First-principles data

[PBEsol] Si-doped Σ3 (112)[1-10] symmetric tilt grain boundary in bcc W, one solute atom per 0.74 nm² (remark: the same calculation in r2SCAN missed its lab check): segregation energy at the most stable site, relative to a substitutional site in bulk W (negative = favorable segregation) = -0.34 eV